DFT results

r2SCAN+DMFT at 600 K with a fixed double counting predicts that tetragonal Al2 Mn5 Nb3 in I4/m (double counting: fixed, bands: r2scan, kelvin: 600) has a magnetic ions' share of the states at the poorer edge of the gap by DMFT, taken as 0 if there is no gap or a wide band sets it of 0.00 %.
r2SCAN+rVV10 gives orthorhombic As4 Fe1 O1 Y4 in Pmmn a formation energy of -1.8 eV/atom.